Computed values

crystal & space group & system & theory & result \\
\hline
ordered Sn0.75Ge0.25O2 & Pmmm & -0.5% biaxial strain parallel to (001) & DFT-PBEsol & conduction-band effective mass 0.18 m₀ \\
Li2KBN2 & I4/mmm & - & RPBE & volume per atom 13 Å3/atom \\